Computed values

PtFe [R-3m], -3% biaxial strain in the (0001) plane by MEAM (force field) (remark: not the ground state) → total energy per atom referenced to zero strain 31.14 meV/atom, direction-averaged in-plane stress σip (positive for tension) -13.08 GPa